DFT results

Ti4AsN3 (space group P63/mmc) by r2SCAN meta-GGA => modulus of rigidity 154 GPa, elastic modulus 381 GPa
kappa-CoW4Hf9 by r2SCAN meta-GGA => modulus of rigidity 60 GPa, elastic modulus 160 GPa
germanium diselenide (space group No. 43) by r2SCAN+rVV10 => modulus of rigidity 13 GPa, elastic modulus 32 GPa [experiment: GeSe2 (amorphous): shear modulus = 10 GPa, Young's modulus = 27.5 GPa]
pyrochlore calcium pyrotantalate by r2SCAN meta-GGA => modulus of rigidity 108 GPa, elastic modulus 266 GPa